Simulation summary

Calculations on RuSbS (space group P21/c) with r2SCAN shifted to the HSE06 gap yield an index of refraction along b at a wavelength of 589 nm of 4.57, a refractive index n for 589 nm light polarised almost normal to the a–b plane of 4.82 and a refractive index n at 5° from [100] (λ = 589 nm) of 5.00.